Computed values

Mg14TiVO16 (magnesium titanium vanadium oxide) (#123) by r2SCAN+U => avg. Bader vol. (Mg) 4.5 Å^3, avg. Bader vol. (Ti) 9.5 Å^3, avg. Bader vol. (V) 9.4 Å^3, avg. Bader vol. (O) 13.9 Å^3
intermetallic Ni2Pd8Cu (#12) by DFT (r2SCAN) => avg. Bader vol. (Ni) 10.9 Å^3, avg. Bader vol. (Pd) 15.2 Å^3, avg. Bader vol. (Cu) 11.3 Å^3
SrMg9Zn3 (C2/m) by DFT (r2SCAN) => avg. Bader vol. (Sr) 21.8 Å^3, avg. Bader vol. (Mg) 13.1 Å^3, avg. Bader vol. (Zn) 46.0 Å^3
intermetallic Sr8PtAu2 (#12) by DFT (r2SCAN) => avg. Bader vol. (Sr) 34.0 Å^3, avg. Bader vol. (Pt) 62.6 Å^3, avg. Bader vol. (Au) 63.7 Å^3